AgPt3Hf4 (space group Pm) by GGA-PBEsol => lowest optical phonon at the zone centre (negative if imaginary) 59.22 cm⁻¹
NbPbSrNaO6 (space group F-43m) by BEEF-vdW => lowest optical phonon at the zone centre (negative if imaginary) -165.3 cm⁻¹